Formula	Space group	Case	Method	Relative energy ΔE of the half-Heusler structure (RPA) [meV atom⁻¹]	abs(E_RPA − E_RPA(half-Heusler)) [meV atom⁻¹]
hexagonal BaNaP	P63/mmc, hexagonal	type: half-Heusler	the RPA on a second structure type (on r2SCAN's orbitals)	-5	5